- glassy InGaZnO4, O atom (bonded to 2 Ga and 2 Zn; to 2 Ga and 1 Zn without the defect; 3.24 Å from the defect) at an O vacancy (charge +2; the missing O was bonded to 1 Ga and 2 Zn; nearest metals Zn at 2.3 Å, Zn at 3.0 Å, Ga at 3.4 Å, Zn at 3.5 Å and Ga at 3.6 Å): r2SCAN (remark: such values missed their lab check; a learned potential made the glass; includes a lasting rearrangement of the glass) quadrupole coupling C_Q of ¹⁷O 2.23 MHz, field-gradient asymmetry η 0.64